DFT results

We ran PBEsol on FeCo2Ni in P-6m2 and found that its formation energy is 0.04 eV/atom.
We ran AM05 on cubic Al₂FeLaO₆ in Fm3̄m (remark: not the ground state; doubtful: it includes the strain energy of another functional's geometry) and found that its formation energy is -2.42 eV/atom.
We ran PBEsol on rhombohedral Al₂NP in R3m and found that its formation energy is -0.70 eV/atom.
We ran WC on CrZrHfN3 in I4mm (remark: doubtful: it includes the strain energy of another functional's geometry) and found that its formation energy is -1.43 eV/atom.
We ran MACE-MPA-0+D3(BJ) (machine-learned potential) on AlGa2N3 in P3m1 and found that its formation energy is -0.94 eV/atom.
When Cd3S2Se in P3m1 is calculated with MACE-MPA-0 (machine-learned potential), the formation energy is -0.63 eV/atom.
When monoclinic S₂SeTeZr₂ in Pm is calculated with vdW-DF (remark: doubtful: it includes the strain energy of another functional's geometry), the formation energy is -1.34 eV/atom.
We ran SevenNet-l3i5 (machine-learned potential) on trigonal Al₂Ge₂La in P3̄m1 and found that its formation energy is -0.48 eV/atom.
When Sc3Y2N5 in I4/mmm is calculated with PET-OMat-S+D3(BJ) (machine-learned potential), the formation energy is -1.98 eV/atom.
We ran r2SCAN on trigonal Al₆N₅P in P3m1 (remark: doubtful: it includes the strain energy of another functional's geometry) and found that its formation energy is -1.34 eV/atom.
When trigonal C₄MoSi₃ in P3m1 is calculated with optB88-vdW, the formation energy is 0.02 eV/atom.
When trigonal CGeSi₂ in P3m1 is calculated with LDA (remark: doubtful: it includes the strain energy of another functional's geometry), the formation energy is 0.37 eV/atom.
When orthorhombic GeMgO₂ in Amm2 is calculated with PBE+D3(BJ), the formation energy is -1.74 eV/atom.
We ran PBEsol on orthorhombic CoGePtSi in Pmn2₁ (remark: doubtful: it includes the strain energy of another functional's geometry) and found that its formation energy is -0.53 eV/atom.
When orthorhombic CrPrSe₃ in Pnma is calculated with PBE, the formation energy is -1.50 eV/atom.
We ran rSCAN on hexagonal N₅Ta₄W in P6̄m2 and found that its formation energy is -1.13 eV/atom.